At the rev-vdW-DF2 level, the band of the Si-O stretch of O bonded to Hf and Si (mixed with the Hf-O stretch of O bonded to Hf and Si; one mode per cell) at the reacting site before the step Hf-O-H* + TiCl4 → Hf-O-TiCl3* + HCl (earlier: HfCl4 binds at O-H and loses Cl as HCl, then H2O replaces the grafted group's Cl with OH, releasing HCl (three times)) on α-cristobalite SiO$_{2}$(101) with a single-silanol density of 4.9 nm⁻² (1.6 nm² cell) (remark: not checked against measurements) shows an infrared intensity (per cell, field normal to the surface) of 440 km/mol.